First-principles data

Formula  Case  Theory  Remark  Reaction energy with each species adsorbed separately [eV]
CH3OH* → CH3O* + H* step on the (10-15) facet of Ru precovered with 0.6 p-cymene per nm²  1.69 nm² cell, cymene: p-cymene  optB88-vdW//rev-vdW-DF2  not checked against measurements; the search may have missed a lower arrangement of the layer  -0.99